Simulation summary

compound; symmetry; functional; remark; theoretical Eg [eV]; experimental value
Dy₃Ni₆Al₂ intermetallic; No. 229; r2SCAN meta-GGA; 4f levels left out; 0.00; -
barium aluminum hafnium oxide (Ba₅Al₄HfO₁₃); No. 194; r2SCAN meta-GGA; -; 2.63; -
lithium indium sulfide (LiInS₂); No. 33; r2SCAN meta-GGA; -; 2.76; band gap 3.59 eV (298 K)
lithium barium oxide (Li₂BaO₂); No. 140; evGW0; -; 5.52; -